Computed values

Q: What does r2SCAN+U give for MgFeRhO$_{4}$ (space group P4$_{1}$22) (at 600 K)?
A: The frequency below which heat is carried in 100 nm grains (50%) is 85 cm-1 and the frequency below which heat is carried in 100 nm grains (90%) is 161 cm-1.

Q: What does r2SCAN+rVV10 give for SrCaAuAs (space group F-43m) (at 300 K)?
A: The frequency below which heat is carried in 100 nm grains (50%) is 96 cm-1 and the frequency below which heat is carried in 100 nm grains (90%) is 162 cm-1.